Computed values

* 4H-SiC (P6<sub>3</sub>mc, No. 186), H<sub>i</sub>–O<sub>C</sub> pair, 4H polytype, charge -1, C1 symmetry, local vibrational mode: the 2nd highest of 4, a bend or wag of H across its bonds to Si and Si: r2SCAN isotope shift of the harmonic wavenumber (¹⁸O in place of ¹⁶O at the defect's O) -2.6 cm-1
* gaseous BH(OEt)⁻, singlet, anion of: ethoxohydridoboron: ωB97X-D3(BJ) B-H distance (center to ligand) 1.250 Å, B-O distance 1.405 Å, H-B-O angle 104 degrees